Calculations on Ba7Bi3NaSe3 (R3) with r2SCAN yield a bulk modulus B0 of 27 GPa.